First-principles data

Within r2SCAN+D3(BJ)-ATM, Ti₆CN₂O₃(100) (space group C2/m, monoclinic) (thickness t = 12.8 Å) is found to have a density of states within about 0.2 eV of the Fermi level of 0.454 states/eV per atom.
Sr6AlSb2 (space group P-62m) was studied in BLYP, where its density of states within about 0.2 eV of the Fermi level equals 0.769 states/eV per atom.
BiSnCuTe₃(100) (space group P2₁/m, monoclinic) (thickness t = 9.0 Å) was studied in DFT (r2SCAN), where its density of states within about 0.2 eV of the Fermi level equals 0.184 states/eV per atom.
Ba6PN2 (space group C2/m) was studied in DFT (r2SCAN), where its density of states within about 0.2 eV of the Fermi level equals 0.495 states/eV per atom.
Cu₈Ir(100) (space group I4/mmm, tetragonal) (thickness t = 7.6 Å) was studied in DFT (PBEsol), where its density of states within about 0.2 eV of the Fermi level equals 0.483 states/eV per atom.
Zn₆Ni₅Co(010) (space group Cmmm, orthorhombic) (thickness t = 5.8 Å) was studied in DFT (PBEsol), where its density of states within about 0.2 eV of the Fermi level equals 0.652 states/eV per atom.
SrRu2GeAs (space group I4mm) was studied in DFT (r2SCAN), where its density of states within about 0.2 eV of the Fermi level equals 0.479 states/eV per atom.
Cu₅Pt₄Ge (space group P1̄, triclinic) was studied in r2SCAN+rVV10+SOC, where its density of states within about 0.2 eV of the Fermi level equals 0.313 states/eV per atom.
ZnAg₂La (space group R3̄m, rhombohedral) was studied in DFT (r2SCAN), where its density of states within about 0.2 eV of the Fermi level equals 0.699 states/eV per atom and its mean Fermi velocity equals 4.877 10⁵ m/s.
Within hybrid DFT (HSE06), IrSc₃O (space group R3̄c, rhombohedral) is found to have a density of states within about 0.2 eV of the Fermi level of 0.714 states/eV per atom.
Au₂Sr₃Ge₂ (space group C2/m, monoclinic) was studied in DFT (PBEsol), where its density of states within about 0.2 eV of the Fermi level equals 0.482 states/eV per atom.
Within vdW-DF-cx, Zn₃Mg₄(0001) (space group P6₃/m, hexagonal) (thickness t = 11.5 Å) is found to have a density of states within about 0.2 eV of the Fermi level of 0.416 states/eV per atom.
Pt2B (space group P63/mmc) was studied in DFT (PBEsol), where its density of states within about 0.2 eV of the Fermi level equals 0.573 states/eV per atom.
The (11-20) surface of AgAl6 (space group R-3m) (4.3 Å film) was studied in hybrid DFT (HSE06), where its density of states within about 0.2 eV of the Fermi level equals 0.329 states/eV per atom.
Within v2-sregTM, ZnMgSr₂(112̄0) (space group R3m, rhombohedral) (thickness t = 7.1 Å) is found to have a density of states within about 0.2 eV of the Fermi level of 0.964 states/eV per atom.
Ga₆NiLa₂(311) (space group Fm3̄m, cubic) (thickness t = 10.6 Å) was studied in DFT (PBEsol), where its density of states within about 0.2 eV of the Fermi level equals 0.444 states/eV per atom.
Within DFT (r2SCAN), In₅Rh₆La(010) (space group Cmmm, orthorhombic) (thickness t = 13.6 Å) is found to have a density of states within about 0.2 eV of the Fermi level of 0.512 states/eV per atom.
A (10-10) film of Au₂MgCa (about 9 Å thick, orientation given in the ordered crystal's axes, with palladium in place of the outermost gold) was studied in DFT (PBEsol) (remark: doubtful), where its density of states within about 0.2 eV of the Fermi level equals 0.387 states/eV per atom.
SnRh₄Sc₅(110) (space group P4/mmm, tetragonal) (thickness t = 6.7 Å) was studied in DFT (PBEsol), where its density of states within about 0.2 eV of the Fermi level equals 0.691 states/eV per atom.
A (10-11) film of Zn₂LaAs₂ (roughly 10 angstroms thick, using the ordered phase's crystallographic axes) was studied in hybrid DFT (HSE06), where its density of states within about 0.2 eV of the Fermi level equals 0.311 states/eV per atom.
InPd₂Hf (space group P4/mmm, tetragonal) was studied in hybrid DFT (HSE06), where its density of states within about 0.2 eV of the Fermi level equals 0.353 states/eV per atom and its mean Fermi velocity equals 5.363 10⁵ m/s.
Within hybrid DFT (HSE06), AlCuNiIr (space group F4̄3m, cubic) is found to have a density of states within about 0.2 eV of the Fermi level of 0.313 states/eV per atom and a mean Fermi velocity of 6.470 10⁵ m/s.
Within HISS, SnZnRh(110) (space group F4̄3m, cubic) (thickness t = 6.4 Å) (remark: doubtful) is found to have a density of states within about 0.2 eV of the Fermi level of 0.621 states/eV per atom.
Within DFT (PBEsol), NiMn₃(100) (space group I4/mmm, tetragonal) (thickness t = 7.0 Å) (remark: doubtful) is found to have a density of states within about 0.2 eV of the Fermi level of 1.224 states/eV per atom, a spin polarisation near the Fermi level of -27.04 % and a largest spin moment on one atom of 2.743 μB.
The (110) surface of HfZr2Zn3 (space group P4/mmm) (7.0 Å film) was studied in r2SCAN+SOC, where its density of states within about 0.2 eV of the Fermi level equals 0.987 states/eV per atom.
Within DFT (r2SCAN), InNb₄C₂P(112̄0) (space group P6̄m2, hexagonal) (thickness t = 8.0 Å) is found to have a density of states within about 0.2 eV of the Fermi level of 0.604 states/eV per atom.
NbTe3 (space group Cmcm) was studied in DFT-LDA, where its density of states within about 0.2 eV of the Fermi level equals 0.445 states/eV per atom.
Within DFT (PBEsol), the (311) surface of L12 CrPt3 (space group Pm-3m) (3.5 Å film) is found to have a density of states within about 0.2 eV of the Fermi level of 1.232 states/eV per atom and a spin polarisation near the Fermi level of 40.70 %.
The (110) surface of ScZrZn2 (space group Fm-3m) (9.3 Å film) was studied in r2SCAN+SOC, where its density of states within about 0.2 eV of the Fermi level equals 0.866 states/eV per atom.
GaPt₃Sc₄(112̄0) (space group R3̄m, rhombohedral) (thickness t = 4.6 Å) was studied in hybrid DFT (HSE06), where its density of states within about 0.2 eV of the Fermi level equals 0.578 states/eV per atom.
Within r2SCAN+rVV10, Heusler Ni₂MgSb(110) (thickness t = 6.5 Å) is found to have a density of states within about 0.2 eV of the Fermi level of 0.701 states/eV per atom.
Ga₂Ti₂Hf(100) (space group P4/mbm, tetragonal) (thickness t = 7.2 Å) was studied in DFT (r2SCAN), where its density of states within about 0.2 eV of the Fermi level equals 1.120 states/eV per atom.